[PET-MAD-S 1.6 (machine-learned potential)] In3PAsSb (space group Imm2): bulk elastic modulus = 54 GPa